DFT results

At the r2SCAN level, the (110) surface of Sc5Ni4Zn (space group P4/mmm) (6.7 Å film) shows a calculated E$_{g}$ of 0.00 eV.
According to r2SCAN+rVV10, a (111)-oriented cubic MnIr$_{3}$ surface (space group Pm$\bar{3}$m) (d$_{slab}$ = 6.5 Å) has a calculated E$_{g}$ of 0.00 eV.